[PET-OMAD-S (machine-learned potential)] Sc3As2S (P-3m1), biaxially strained by +2.4% in the (0001) plane: energy relative to the unstrained cell = 9.856 meV/atom, mean in-plane stress, positive in tension = 3.505 GPa
[PET-MAD-S 1.6+D3(BJ) (machine-learned potential)] wurtzite ZnTe (P63mc), [0001], [1-100] shear strain component = +2.25%: energy relative to the unstrained cell = 0.823 meV/atom, shear stress = 0.428 GPa
[PBEsol] SrLu2S2H4 (I4/mmm), -0.5% axial strain in the [100] direction: energy relative to the unstrained cell = 0.162 meV/atom, uniaxial stress, positive in tension = -0.739 GPa
[r2SCAN] AuAsO2 (P21/m), biaxially strained by -1.6% in the (001) plane: energy relative to the unstrained cell = 1.460 meV/atom, mean in-plane stress, positive in tension = -0.953 GPa
[r2SCAN] AuIrS2 (R-3m), +2% axial strain in the [0001] direction: energy relative to the unstrained cell = 6.080 meV/atom, uniaxial stress, positive in tension = 5.024 GPa
[PET-OMAD-S (machine-learned potential)] Sc2S2Te (Immm), biaxially strained by +4.5% in the (100) plane: energy relative to the unstrained cell = 31.52 meV/atom, mean in-plane stress, positive in tension = 4.268 GPa
[r2SCAN] ScZrRuPt (F-43m), biaxially strained by +2% in the (001) plane (remark: doubtful): energy relative to the unstrained cell = 0.243 meV/atom
[PET-MAD-S 1.6 (machine-learned potential)] YSc2InN4 (I4/mmm), uniaxial ε_[110] = +2%, ε_⊥ = 0: energy relative to the unstrained cell = 5.231 meV/atom, uniaxial stress, positive in tension = 6.536 GPa
[PET-MAD-S 1.6+D3(BJ) (machine-learned potential)] ZnAsS3 (C2/m), biaxially strained by +1.5% in the (001) plane: energy relative to the unstrained cell = 4.150 meV/atom, mean in-plane stress, positive in tension = 2.088 GPa
[r²SCAN+rVV10] GaAlTeS (P3m1), biaxially strained by -2.4% in the (0001) plane: energy relative to the unstrained cell = 11.40 meV/atom, mean in-plane stress, positive in tension = -2.989 GPa
[PBEsol] wurtzite InSb, [1-100], [0001] shear strain component = +5.4%: energy relative to the unstrained cell = 5.071 meV/atom, shear stress = 0.877 GPa
[PET-OMAD-S (machine-learned potential)] Y2S2Se (Immm), [010], [100] shear strain component = +6.75%: energy relative to the unstrained cell = 9.417 meV/atom, shear stress = 1.664 GPa